GGA-PBEsol gives intermetallic K<sub>4</sub>Cd<sub>2</sub>PbSn [Amm2, orthorhombic] an elastic Debye temperature of 146.2 K. r²SCAN gives ordered Si<sub>0.5</sub>Ge<sub>0.25</sub>Sn<sub>0.25</sub> [Ama2, orthorhombic] an elastic Debye temperature of 361.4 K. GGA-PBEsol predicts that intermetallic TaAu<sub>5</sub> [Amm2, orthorhombic] has an elastic Debye temperature of 194.9 K. SevenNet-l3i5 (machine-learned potential) predicts that Ta2RuNi5 [Cmmm] has an elastic Debye temperature of 328.2 K. GGA-PBEsol predicts that intermetallic AgCu<sub>5</sub> [Cmmm, orthorhombic] has an elastic Debye temperature of 332.4 K. PET-OMat-S (machine-learned potential) predicts that Be<sub>2</sub>Zn<sub>3</sub>SSe<sub>4</sub> [Imm2, orthorhombic] has an elastic Debye temperature of 342.9 K. GGA-PBEsol predicts that the calcium zirconium niobium oxide CaZrNb<sub>2</sub>O<sub>8</sub> [I-4m2, tetragonal] has an elastic Debye temperature of 422.5 K. GGA-PBEsol predicts that the zirconium titanium nickel germanide ZrTiNi<sub>2</sub>Ge<sub>2</sub> [P-4m2, tetragonal] has an elastic Debye temperature of 464.8 K. GFN1-xTB (tight binding) predicts that Al<sub>3</sub>BAs<sub>4</sub> [Cm, monoclinic] has an elastic Debye temperature of 306.5 K. MACE-MPA-0 (machine-learned potential) gives Sr<sub>2</sub>CuS<sub>2</sub>O [Immm, orthorhombic] an elastic Debye temperature of 277.1 K. GGA-PBEsol predicts that Hf3TaNi2 [Fmm2] has an elastic Debye temperature of 222.4 K. r²SCAN predicts that intermetallic Ti<sub>2</sub>MoFe [P4/mmm, tetragonal] has an elastic Debye temperature of 416.4 K. SevenNet-l3i5 (machine-learned potential) predicts that W<sub>3</sub>P<sub>2</sub>N [P-62c, hexagonal] has an elastic Debye temperature of 461.1 K. GGA-PBEsol predicts that TiNbCN [C2/m] has an elastic Debye temperature of 821.1 K. GGA-PBEsol gives SnGe<sub>2</sub>SiSe<sub>8</sub> [P2, monoclinic] an elastic Debye temperature of 166.6 K. HSE predicts that Ba6Au3SbAs2 [Immm] has an elastic Debye temperature of 179.0 K. PET-OMat-S (machine-learned potential) gives the barium titanium cobalt oxide Ba<sub>4</sub>TiCoO<sub>8</sub> [Cmmm, orthorhombic] an elastic Debye temperature of 384.4 K. r²SCAN predicts that the yttrium manganese aluminum germanide Y<sub>3</sub>MnAl<sub>3</sub>Ge<sub>2</sub> [P-62m, hexagonal] (remark: doubtful) has an elastic Debye temperature of 438.5 K. GGA-PBEsol gives intermetallic RuPb<sub>8</sub> [P-62m, hexagonal] an elastic Debye temperature of 109.6 K. GGA-PBEsol predicts that intermetallic Zn<sub>4</sub>Al [C2/m, monoclinic] has an elastic Debye temperature of 219.1 K. r²SCAN predicts that intermetallic V<sub>2</sub>FeGa [Ama2, orthorhombic] has an elastic Debye temperature of 536.9 K. PET-OMat-S (machine-learned potential) predicts that La4Zr3ScBi2Sb2 [C2] has an elastic Debye temperature of 213.3 K. r²SCAN gives WMoNbC3 [Pm] an elastic Debye temperature of 658.1 K. GGA-PBEsol predicts that intermetallic NbPt<sub>2</sub>Pd<sub>6</sub> [C2/m, monoclinic] has an elastic Debye temperature of 336.0 K.